HSE06 gives a complex of a missing Ga atom and a Mn dopant on a Ga site in α-gallium mononitride (charge -3, spin 2, about Cs symmetry, nucleus: Ga with 4 N at 1.85 to 1.99 Å, 3.11 Å from the atom with the most spin, mean of 2 alike) (remark: may be spin-contaminated; the isotropic part lacks core polarization) a smallest-magnitude principal value of the ⁶⁹Ga hyperfine tensor of 9.93 MHz, a ⁶⁹Ga A-tensor eigenvalue of intermediate magnitude of 10.6 MHz and a ⁶⁹Ga principal hyperfine coupling constant (largest in magnitude) of 12.6 MHz.